Compound  Symmetry  Functional  Remark  Formation energy per atom [eV per atom]
W3Ti  P4/mmm, no. 123  hybrid DFT (HSE06)  doubtful: it includes the strain energy of another functional's geometry  0.01
BaPb2SnTe4  P4/mmm, no. 123  optB88-vdW  -  -0.73
RbLi2OCl  P4/mmm, no. 123  DFT (r2SCAN)  -  -1.67
Sc3HfAl2Rh6  Immm, no. 71  DFT-PBEsol  -  -1.02
Ca3Ag2  Immm  DFT-PBEsol  -  -0.23
Ga2Al2BP5  R3m, no. 160  optB88-vdW  doubtful: it includes the strain energy of another functional's geometry  -0.41
ZrGa2  Cmcm, no. 63  hybrid DFT (HSE06)  -  -0.51
SnAs (tin arsenide)  C2/m, no. 12  r²SCAN+rVV10  doubtful: it includes the strain energy of another functional's geometry  -0.09
Sc2ZrAuCu2Al3  Amm2, no. 38  AM05  -  -0.51
Ag3PdCu2Sn2  Amm2  DFT (r2SCAN)  -  -0.01
α-Sr2VO4  I4/mmm, no. 139  DFT (r2SCAN)  -  -3.05
ZrTaGaC  P-3m1, no. 164  rev-vdW-DF2  doubtful: it includes the strain energy of another functional's geometry  -0.67
In2Ga2PNAs2  Pm, no. 6  MS2  doubtful: it includes the strain energy of another functional's geometry  -0.16
La2AgSi  Pmmm, no. 47  optB88-vdW  -  -0.42
LiRhS2  P-3m1, no. 164  PET-OMat-S (machine-learned potential)  -  -0.83
NbNi2Al  P6_3/mmc, no. 194  DFT-PBEsol  -  -0.47
SrSnSeO6  P312, no. 149  PBEsol+D3(BJ)  -  -1.58
Zn2Ge2P2SbAs  P1, no. 1  WC  -  -0.11
BaCoO2  Cmcm  hybrid DFT (HSE06)  -  -1.99
Ga7PSb6  I-4m2, no. 119  PET-OMAD-S (machine-learned potential)  -  -0.14
NbTaWMo  Cmm2, no. 35  DFT (r2SCAN)  -  -0.07
NbRuFe4  F-43m, no. 216  DFT-PBEsol  -  -0.10
MoVTe4  P-6m2  rVV10  -  -0.20
AlGa3TiO8  Cm, no. 8  DFT (LDA)  doubtful: it includes the strain energy of another functional's geometry  -2.64
Si6GeSn5  P3m1, no. 156  DFT (r2SCAN)  -  0.15
PdNi2Sn  P4/mmm, no. 123  DFT (r2SCAN)  -  -0.21
MnSnTaS6  P3m1, no. 156  r²SCAN+rVV10  -  -0.88
Y3Ru2Ni  P4/mmm, no. 123  r²SCAN+rVV10  -  -0.35
Sr2CdAsSb  Cmc2_1, no. 36  PET-OMat-S (machine-learned potential)  -  -0.90
SnSi3Ge4  Pm, no. 6  PET-OMat-S (machine-learned potential)  -  0.06
Hf3Te2Se  R32  DFT (r2SCAN)  -  -0.91
CdSc3N  Pm-3m, no. 221  AM05  -  -1.04